DFT results

r²SCAN + Boltzmann transport with a constant relaxation time gives Ge3 La2 Li2 (Cmcm, No. 63) (r²SCAN geometry, a < c < b setting) (remark: this method missed its lab check on Hall coefficients for a constant mean free path; a component's sign depends on the scattering that is assumed; so anisotropic that a polycrystal's value can lie far from the mean) a weak-field ordinary Hall coefficient at 295 K with the magnetic field along the a axis of 0.970 ×10⁻¹⁰ m³/C, a low-field ordinary Hall constant at 295 K for a field applied along the b direction (positive if hole-like) of 26.2 ×10⁻¹⁰ m³/C, an ordinary part of the weak-field Hall coefficient at 295 K for H//c (R_H < 0 if electron-like) of 61.9 ×10⁻¹⁰ m³/C and a low-field ordinary Hall constant at 295 K, averaged over field directions (positive if hole-like) of 29.7 ×10⁻¹⁰ m³/C. ωB97M-V/SMD//B3LYP-D4 predicts that the second transition state in the aqueous cleavage of the Si-C bond of Si(OH)3-CH2SiH3 (a cluster model of SiC or SiCO) by H3PO4 (3 further explicit waters, etchant at 1 mol/L, dissociative path; at this point: Si-C breaks and H transfer) has a Wiberg bond order (WBO) of the silicon–carbon bond to the leaving group of 0.05, an intrinsic atomic orbital partial charge on the central silicon atom of 1.96 e and a partial charge on the leaving carbon from intrinsic atomic orbital analysis of -0.90 e. PBE0-D3(BJ) predicts that the gas-phase reaction LaI2 → LaI + I has a R(La-I_LG) in the reactant, LG = leaving group of 2.929 Å, a total Wiberg-Mayer bond index to the leaving ligand of 1.17, a relaxed force constant of the dissociating bond of 118 N/m, a Bader charge of the leaving ligand in the reactant of -0.65 e and an unrelaxed electronic dissociation energy of 404 kJ/mol. r²SCAN+rVV10 gives a 2-atom Cu cluster on bare α-MoO3(010) (lowest form found, unreacted with the surface) (remark: this method missed its lab check; may include a change of the surface itself; the program warned about an electronic state) a per-atom dissociation energy of the supported cluster into isolated adatoms of 0.12 eV and a ΔE for detaching one adatom to infinite separation on the surface of 0.24 eV. r²SCAN+rVV10 gives the reaction O(surface) + 1/2 S2(g) → S(surface) + 1/2 O2(g) on rearranged form of bare monoclinic HfO2(001), after replacing 11.4 O per nm² by S (1.05 nm² cell) (remark: not checked against measurements; a rebuilt layer, which a real surface needn't reach) a coverage-averaged reaction energy, 0 → this coverage of 2.05 eV. ωB97M-V//r²SCAN+rVV10 predicts that the reaction Zr(NH2)3* + F* → Zr vacancy + ZrF(NH2)3(g) at a top Zr atom (originally bonded to 6 F) on beta-ZrF4 (100) (simulation cell with a 1.54 nm² cross-section parallel to the surface) (remark: not checked against measurements; a state may be metastable) has an energy change on desorption of the etch product of 4.51 eV. r²SCAN+rVV10 gives the reaction HfCp2Cl2 → C10H9Cl2Hf* + H* (by C-H scission; HfCp2Cl2 = dichlorobis(cyclopentadienyl)hafnium) at a full inhibitor layer of (dimethylamino)trimethylsilane (bound by SiMe3(NMe2) → SiC5H14N* + ½ H2; 1.9 per nm²) on bare Ru(0001) slab (cell footprint 1.57 nm²) (remark: an unconfirmed saddle; the inhibitors move aside, over an unknown barrier) a q_B(reacting Ru, TS) from Bader charge analysis of 0.08 e, a q_B(reacting C, TS) from Bader charge analysis of -0.25 e and a q_B(reacting H, TS) from Bader charge analysis of -0.01 e. r²SCAN+rVV10 predicts that a free-standing (100) film of 8 cation layers cut from body-centred tetragonal (P42/mnm) GaN (pristine surface, indexed using lattice parameters 5.5, 5.5 and 3.2 Å) (remark: not checked against measurements) has a γ_surf (mean of both faces) of 1.49 J/m2, an energy relative to bulk wurtzite (P63mc) of 328.6 meV per cation, an energy of the crystal that it was cut from relative to the bulk wurtzite (P63mc) phase of 125.9 meV per cation and a magnitude of the vacuum-level step across the film of 0.00 eV. a mean-field microkinetic model on rev-vdW-DF2 (worse than guessing on published processes) gives AB-type thermal ALD of Mo on Mo(110) (A = bis(ethylbenzene)molybdenum, B = N2H4) (doses: 10 Pa for 2 s then 100 Pa for 10 s, with 5 s purges, PhEt: ethylbenzene) (remark: this model missed its lab check; the model has no sink for the precursor's carbon, so any that stays limits growth; saturation is unsure, as dense layers rebuild the surface; no growth of Mo, with solid MoN favoured; that may be false, as this functional puts deposition too far uphill; not yet steady) a net growth per cycle (GPC) of Mo at 100 °C of 0.00 atoms/nm². r²SCAN-D4//ωB97X-D3(BJ) gives the ionizing collision of an electron with a free MoOClI molecule producing MoOCl + I⁺ + 2e (remark: not checked against measurements; includes a large, rough spin-orbit shift) a thermochemical threshold at 0 K of 13.51 eV. r2SCAN gives an O atom (bonded to 1 In and 2 Ga; 2.62 Å from the defect) at interstitial H (charge -1; as H on metal; nearest metals In at 1.8 Å, In at 2.0 Å, Ga at 3.3 Å, Ga at 3.4 Å and Ga at 3.5 Å) in amorphous InGaO_x (In/Ga = 3/1) (remark: not checked against measurements; a learned potential made the glass; usually not the lowest form at this charge; includes a lasting rearrangement of the glass; without the cell's charged background, about 0.2 eV higher per unit of positive charge; with the core hole its sign may differ) an initial-state O 1s core-level binding energy shift relative to the O average in the defect-free film of 0.32 eV and an initial-state O 1s core-level binding energy shift relative to the same atom in the defect-free structure of 0.14 eV. a collision-limit estimate on ωB97M-V//PBE0-D3(BJ) gives the gas-phase reaction TiCl4(SMe2) → TiCl4 + Me2S (remark: not checked against measurements) a log₁₀ of the upper-bound high-pressure-limit rate coefficient in s⁻¹ at 200 °C of 12.7.